First-principles data

Formula & Space group & Theory & Result \\
\hline
triclinic C₂₂H₂₂CoN₄O₆ & P1̄ & r2SCAN+rVV10 & volume 9.8 Å³/atom \\
Eu2FeH6 & Fm-3m & r2SCAN & electrons per atom (filled shells, Eu 5d) 1.4; band centre from the valence band top (filled shells, Eu 5d) -4.74 eV; electrons per atom (filled shells, Eu 4f) 6.9; band centre from the valence band top (filled shells, Eu 4f) -0.14 eV; electrons per atom (filled shells, Fe 3d) 7.0; band centre from the valence band top (filled shells, Fe 3d) -2.27 eV \\
monoclinic NpFeBaO₅ & C2/c & r2SCAN+U & mean Bader charge (Ba) 1.62 e; mean Bader charge (Fe) 1.45 e; mean Bader charge (Np) 2.83 e; mean Bader charge (O) -1.18 e \\
xanthiosite (Ni3(AsO4)2) & P21/c & r2SCAN+U & electrons per atom (filled shells, O 2p) 5.1; band centre from the valence band top (filled shells, O 2p) -3.08 eV \\
rhombohedral Ga₃Y & R3̄m & r2SCAN & nearest neighbours (Ga–Ga) 2.61 Å; nearest neighbours (Y–Ga) 2.98 Å \\
orthorhombic La₄BaSb₅ & Immm & r2SCAN+rVV10 & absorption of a small sphere in water (400 to 700 nm) 12 μm²/μm³; absorption of a small sphere in water (700 to 1350 nm) 8.4 μm²/μm³ \\
ScCuGe & P63mc & r2SCAN & shear modulus 76.0 GPa; Young's modulus 186 GPa; Poisson ratio 0.22; density 6.15 g/cm³; hydrostatic bulk modulus 110 GPa; universal anisotropy index 0.09 \\
tetragonal AuRbO & I4/mmm & r2SCAN shifted to the HSE06 gap & refractive index at long wavelengths 1.98; electronic permittivity 3.92; refractive index at 589 nm 2.06; birefringence at long wavelengths 0.175; birefringence at 589 nm 0.213; Abbe number 17 \\
TaMo3 & Imma & r2SCAN & bulk modulus 257 GPa \\
Hg-1212 (HgCu₂CaBa₂O₆) & - & HSE06 & sizes of the largest moments within atomic spheres (Cu) 0.65 μB \\
monoclinic Ga₂IrY₂ & C2/m & r2SCAN & bulk modulus 94 GPa \\
tetragonal Al₄RuY₂Ge₂ & I4/mmm & r2SCAN & interband ε2 (3 eV) 14; interband ε2 (5 eV) 11 \\
monoclinic VZrO₄F & C2/m & r2SCAN & gap slope with pressure 12.9 meV/GPa; calculated gap slope with log volume -1.64 eV; calculated least direct gap slope with log volume -2.08 eV; hydrostatic bulk modulus 127 GPa \\
CoSnS & P21/c & r2SCAN & electrons per atom (filled shells, S 3p) 4.5; band centre from the valence band top (filled shells, S 3p) -4.83 eV \\
tetragonal ScCa & P4/nmm & r2SCAN & electrons per atom (filled shells, Sc 3d) 1.9; band centre from the Fermi level (filled shells, Sc 3d) -0.69 eV \\
Na2PaPuTe4 & P2/m & r2SCAN+rVV10 & site moments (Pa) 1.34 μB; site moments (Pu) 5.24 μB \\